DFT results

r²SCAN+rVV10 gives the reaction Ru(chd)(CO)3 → Ru(chd)(CO)2* + CO* (Ru(chd)(CO)3 = tricarbonyl(1,3-cyclohexadiene)ruthenium) at a full inhibitor layer of trimethoxy(propyl)silane (bound by Si(nPr)(OMe)3 → SiC6H15O3* + ½ H2; 1.9 per nm²) on bare Ru(0001) (1.57 nm² cell) (remark: not checked against measurements; the inhibitors move aside, over an unknown barrier) a final-state energy with products adsorbed, relative to reactants at infinite separation of -2.53 eV.